ωB97X-D3(BJ) run on transition state of the gas-phase ligand exchange WH2Cp2 + Zn(C2H5)2 → WH(C2H5)Cp2 + ZnH(C2H5), singlet path finished: Zn-H distance (forming bond) = 1.85 Å, Zn-H Mayer bond order (forming bond) = 0.32
PBE0-D3(BJ) run on gaseous ZnHF finished: Zn-H distance (centre to ligand) = 1.488 Å, Zn-F distance (centre to ligand) = 1.737 Å, intrinsic atomic orbital charge on the central Zn = 1.24 e, Bader charge on the central Zn = 1.00 e
ωB97X-D3(BJ) run on gaseous ZnH(OSiMe3)⁻, doublet, anion of: hydrido(trimethylsiloxo)zinc finished: Zn-H distance (center to ligand) = 1.641 Å, Zn-O distance = 1.928 Å, H-Zn-O angle = 119 degrees
PBE0-D3(BJ) run on gaseous ZnH(NiPr2) finished: Zn-H distance (centre to ligand) = 1.506 Å, Zn-N distance (centre to ligand) = 1.816 Å, intrinsic atomic orbital charge on the central Zn = 1.17 e, Bader charge on the central Zn = 0.87 e
ωB97X-D3(BJ) run on gaseous ZnHCl⁻, doublet, anion of: chlorohydridozinc finished: Zn-H distance = 1.636 Å, Zn-Cl distance = 2.314 Å, Cl-Zn-H angle = 118 degrees
ωB97X-D3(BJ) run on gaseous ZnH(NiPr2)⁻, doublet, anion of: (diisopropylamido)hydridozinc (remark: the ion is at best metastable) finished: Zn-H distance (center to ligand) = 1.634 Å, Zn-N distance = 1.951 Å, H-Zn-N angle = 122 degrees
ωB97X-D3(BJ) run on gaseous ZnHMe, name: hydrido(methyl)zinc finished: Zn-H distance (center to ligand) = 1.542 Å, Zn-C distance = 1.942 Å, C-Zn-H angle = 180 degrees
ωB97X-D3(BJ) run on gaseous ZnH(NEtMe), name: (ethylmethylamido)hydridozinc finished: Zn-H distance (center to ligand) = 1.524 Å, Zn-N distance = 1.819 Å, H-Zn-N angle = 178 degrees